AuAg<sub>9</sub>In<sub>2</sub> (space group P4/mmm), In<sub>Ag</sub><sup>0</sup> (site 2 of 4), 24-atom supercell, referenced to the pure elements | GGA-PBEsol | formation energy E<sub>f</sub>: 0.3 eV
GaAlN<sub>2</sub> (space group P3m1), Al<sub>i</sub><sup>0</sup>, 36-atom supercell, referenced to the pure elements | SevenNet-l3i5 (machine-learned potential) | formation energy E<sub>f</sub>: 5.9 eV
GaAl<sub>3</sub>N<sub>4</sub> (space group P-42m), Li<sub>i</sub><sup>0</sup>, 32-atom supercell at -3% equibiaxial strain parallel to (001), pure elements as reservoirs | GGA-PBEsol | formation energy E<sub>f</sub>: 2.5 eV
Sb<sub>2</sub>AsS<sub>2</sub> (space group C2/m), Sb<sub>As</sub><sup>0</sup>, 30-atom supercell, referenced to the pure elements | rSCAN (remark: doubtful: it includes the strain energy of another functional's geometry) | formation energy E<sub>f</sub>: 0.2 eV
SnGe<sub>2</sub>SeTe<sub>2</sub> (space group P3m1), V<sub>Ge</sub><sup>0</sup> (next to 3 Se and 3 Te), 24-atom supercell, referenced to the pure elements | rev-vdW-DF2 | formation energy E<sub>f</sub>: 0.7 eV
GaAl<sub>2</sub>BN<sub>4</sub> (space group Fmm2), Ga<sub>Al</sub><sup>0</sup> (site 1 of 2), 32-atom supercell, referenced to the pure elements | GGA-PBEsol (remark: doubtful: it includes the strain energy of another functional's geometry) | formation energy E<sub>f</sub>: 1.8 eV
ScInAl<sub>2</sub>O<sub>6</sub> (space group R3), Al<sub>In</sub><sup>0</sup>, 40-atom supercell, referenced to the pure elements | GGA-PBE (remark: doubtful: it includes the strain energy of another functional's geometry) | formation energy E<sub>f</sub>: -3.4 eV
vacancy-ordered double perovskite Rb<sub>2</sub>SnBr<sub>6</sub> (space group Fm-3m), Br<sub>i</sub><sup>0</sup>, 36-atom supercell, referenced to the pure elements | GGA-PBE (remark: doubtful: the cell's symmetry or starting geometry may have kept it from a lower structure) | formation energy E<sub>f</sub>: 1.8 eV
CuBiSCl<sub>2</sub> (space group Cmcm), S<sub>i</sub><sup>0</sup>, 30-atom supercell, referenced to the pure elements | PBE+D3(BJ) | formation energy E<sub>f</sub>: 1.0 eV
1T-NbS<sub>2</sub>, S<sub>i</sub><sup>0</sup>, in-plane strain: +1% biaxial, plane: (0001), cell size: 27 atoms, μ_Nb at the Nb-rich limit | PBE+D3(BJ) | formation energy E<sub>f</sub>: 3.8 eV
WMoSe<sub>4</sub> (space group P-6m2), V<sub>Se</sub><sup>0</sup> (next to 3 W), 24-atom supercell at -1.6% equibiaxial strain parallel to (0001), pure elements as reservoirs | optB88-vdW | formation energy E<sub>f</sub>: 2.5 eV
rhombohedral Sb<sub>2</sub>Se<sub>3</sub> (space group R-3m), H<sub>i</sub><sup>0</sup>, 35-atom simulation cell, Se-rich chemical potentials | PBE+D3(BJ) | formation energy E<sub>f</sub>: 1.1 eV
HfZr (space group P-6m2), V<sub>Hf</sub><sup>0</sup>, 36-atom simulation cell, Hf-rich chemical potentials | GGA-PBEsol (remark: doubtful: it includes the strain energy of another functional's geometry) | formation energy E<sub>f</sub>: 2.5 eV
K<sub>2</sub>O<sub>6</sub>BrCl (space group R3m), V<sub>Cl</sub><sup>0</sup>, 70-atom supercell, referenced to the pure elements | GGA-PBEsol | formation energy E<sub>f</sub>: 1.7 eV
In<sub>3</sub>GaP<sub>3</sub>As (space group R3m), V<sub>As</sub><sup>0</sup>, 32-atom supercell, referenced to the pure elements | DFT-LDA (remark: doubtful: it includes the strain energy of another functional's geometry) | formation energy E<sub>f</sub>: 2.4 eV
Zr<sub>3</sub>TiC<sub>4</sub> (space group Pm-3m), V<sub>Zr</sub><sup>0</sup>, 32-atom supercell, referenced to the pure elements | GGA-PBEsol | formation energy E<sub>f</sub>: 9.3 eV